DFT results

[PBE] Al5GaP6 (Cm, #8): lattice constant a = 14.43 Å, lattice constant b = 3.887 Å, lattice constant c = 9.274 Å